RPBE run on Al substituting Ni at the Σ3 (111)[1-10] symmetric tilt GB in Fm3̄m fluorite NiSi2, solute concentration at the boundary of 1 atom/0.88 nm² (remark: not checked against measurements; the solute relaxes over 1 Å off that site) finished: ΔE_seg for the lowest-energy segregation site, bulk NiSi2 substitutional reference (negative = attractive) = -1.20 eV
LAK on r2SCAN geometries run on amorphous indium zinc oxide with an atomic In:Zn ratio of 2:1, Zn atom (bonded to 4 O; 2.34 Å from the defect) at an O vacancy with one H 3.7 Å away (charge -1; as H on metal; the missing O was bonded to 1 In and 2 Zn; the metals nearest to the vacant site are Zn at 1.7 Å, In at 1.8 Å, Zn at 1.8 Å, Zn at 3.0 Å and In at 3.4 Å) (remark: such values missed their lab check; a learned potential made the glass; it may ionize in a larger cell; metals trap two of the electrons, and in HSE06 such forms are almost never as stable as charge +1) finished: ⁶⁷Zn quadrupolar coupling constant C_Q = -29.0 MHz
ωB97M-V/C-PCM//B3LYP-D4 run on F⁻ cleavage of Si-C in SiF3-C6H5(aq), a cluster model of a low-κ film as made or after plasma, explicit solvation by 3 further H2O, 1 mol dm⁻³ etchant, by an associative mechanism (remark: this method missed its lab check) finished: relative free energy ΔG of the adduct IM1 at 25 °C (separated reactants taken as zero) = -20.9 kJ mol⁻¹, G(TS2) − ΣG(isolated reactants) for the Si–O bond-forming step at 25 °C = -4.1 kJ mol⁻¹, free energy of intermediate 2 (an adduct) with respect to the isolated reactants at 25 °C = -7.0 kJ mol⁻¹, third-transition-state Gibbs energy measured from the separated reactants, for breaking of the Si-C bond and transfer of H, 25 °C = 91.2 kJ mol⁻¹, Gibbs free energy of the product complex relative to the separated reactants at 25 °C = -119.2 kJ mol⁻¹
r2SCAN+rVV10//rev-vdW-DF2 run on SiH3SiHSiH2* → SiH3SiH* + SiH2* on Co/Si-terminated CoSi2(110) (remark: not checked against measurements) finished: reaction energy with each species adsorbed separately = -0.91 eV
r2SCAN+rVV10 run on clean Si(001)-2×1, band of the symmetric B-H stretch of BH2 bonded to Ge (one mode per cell) at the reacting site after the step BH3(g) → BH2* + H* (at neighbouring atoms of two dimers in one row (bare Si and bare Ge)), 2.4 nm² cell (remark: not checked against measurements; the product may have lower forms) finished: integrated IR absorption intensity per cell, polarised along the surface normal = 18 km/mol
PBEsol on HSE06 geometries run on monoclinic hafnia, Sc-Si pair (ScHf–SiHf), charge -2, spin 1/2, about C1 symmetry, nucleus: Sc with 7 O at 2.05 to 2.31 Å, part of the defect, 2.88 Å from the atom with the most spin (remark: transition-metal guests' couplings missed their lab check) finished: a_iso(⁴⁵Sc) = 7.90 MHz, ⁴⁵Sc dipolar hyperfine coupling constant T (A∥ = a_iso + 2T) = 0.86 MHz
hybrid DFT (HSE06) run on Cl added to a Si dangling bond backed by two C and one N, near the interface between nitrided SiO2 and the (11-20) face of 4H-SiC, 0.7 Å from interface 2, 4H-SiC side (remark: one site in one model; shallow levels aren't counted; a lower structure may be missing) finished: equilibrium defect charge for any Fermi-level position in the band gap of 4H-SiC = 0.00 e
r2SCAN+rVV10 run on amorphous SiO2 slab bearing 4.1 OH per square nanometer of surface, band of the symmetric N-C stretch of CH3 bonded to N (mixed with the rock of CH3 bonded to N; Si-N stretch of N bonded to two C and Si; the higher in wavenumber of 2 such; one mode per cell) at the reacting site after the step O-H* + SiMe2(NMe2)2 → O-SiMe(NMe2)2* + CH4, 1.5 nm² supercell (remark: one small patch, and a learned potential made the glass; the product may have lower forms) finished: mean internuclear distance r of the bonds taking part in the stretch = 1.452 angstrom, longitudinal Cartesian force constant between the bonded atoms = 20.9 eV/Å², fraction of the band's vibrational character from the assigned motion = 44 %
HSE06 (partly with r2SCAN force constants) + T-matrix and Boltzmann transport run on zincblende gallium arsenide, Zr atom occupying a Ga lattice site (ZrGa), 1 × 10²⁰ cm⁻³ neutral defects, each with 1 unpaired spin, at 300 K within the RTA (remark: the same calculation in r2SCAN missed its lab check; leaves out scattering by the defect's spin or reorientation; from a small supercell, whose images affect the defect strongly) finished: cut-off frequency below which phonon modes account for 50% of the lattice heat conduction = 2.5 THz, mean free path below which phonons carry 50% of the heat = 80 nm
DD-PBE0 on HSE06 geometries run on beta-silicon nitride, Pd atom occupying a Si lattice site (PdSi), q = +1, S = 1/2, approximate Cs symmetry finished: combined contribution of all nitrogen atoms to the net spin magnetisation = 0.63 electrons, combined contribution of all palladium atoms to the net spin magnetisation = 0.34 electrons, combined contribution of all silicon atoms to the net spin magnetisation = 0.03 electrons
hybrid DFT (HSE06) run on interstitial H near the GeO2/Ge(001) interface, depth of 5.0 Å in amorphous GeO2 from interface 1, 1 O neighbor(s) in charge state +1, 1 O neighbor(s) in charge state -1 (remark: one site in one model; includes a wider rearrangement of the stack; the H stays a proton, with its electrons on the stack's own atoms; not converged with the cell's size; its depth differs with its charge; this method missed its lab check; includes rebonding) finished: ΔQ = (Σ mi ΔR_i²)^½ between charge states +1 and -1 = 15.5 amu^½ Å
rev-vdW-DF2 run on Al(CH3)3Cl* on Al-terminated D0₂₃ (tI16) ZrAl3(110) finished: smallest bond length between C of the adsorbate and Al of the surface = 2.53 angstrom, smallest bond length between Cl of the adsorbate and Al of the surface = 2.33 angstrom, longest intra-adsorbate Al-C bond length = 2.04 angstrom, d(Al–Cl) in the adsorbate = 2.44 angstrom
RPBE on rescaled rev-vdW-DF2 geometries run on Ni substituting for one Ti atom 2.2 Å below the (100) surface of TiN (remark: the same calculation in rev-vdW-DF2 missed its lab check on pure metals) finished: substitutional incorporation energy of Ni from its ferromagnetic elemental solid, with the displaced Ti placed in solid Ti = 3.76 eV, seg. energy (ref. like site at depth 4.2 Å, negative favors this site) = -0.42 eV
r2SCAN+rVV10//rev-vdW-DF2 run on the reaction Al(C2H5)3* → Al(C2H5)2* + C2H5* on Al/Sc-terminated Al3Sc(111) precovered with 5.2 I per nm², 1.16 nm² cell (remark: the same calculation in rev-vdW-DF2 missed its lab check on clean surfaces' barriers; the saddle has no imaginary mode on a rigid slab) finished: Ea from the adsorbed reactant = 0.44 eV
HISS run on interstitial H near the interface of Al2O3 on In-terminated InP(001), 1.7 Å into the InP from interface 2, the lower cation-terminated (001) face of InP against Al2O3, bonded to 1 P at charge +1, bonded to 1 P at charge -1, Fermi level at the VBM of InP, against H2 molecules (remark: one site in one model; its depth differs with its charge; not checked against measurements) finished: ΔEf, charge state -1 = 2.47 eV
PBEsol ΔSCF on HSE06 geometries run on amorphous Al2O3 on amorphous InGaZn4O7, added In atom (bonded to 4 O at 2.01 to 2.09 Å; 0.9 Å into the amorphous Al2O3 from the interface) at In on Al's site (charge 0; 0.9 Å into the amorphous Al2O3 from the interface) in a stack (remark: atoms' shifts narrowly missed their lab check; one small model of the interface; includes this model's interface dipole) finished: In 3d BE shift (reference: mean peak position inside the amorphous InGaZn4O7, defect absent) = 0.25 eV, indium 3d chemical shift excluding final-state screening, referred to the average photoemission line inside the amorphous InGaZn4O7 film without the defect = -0.05 eV, ΔBE(In 3d), final-state component, w.r.t. avg. BE inside defect-free a-InGaZn4O7 = 0.30 eV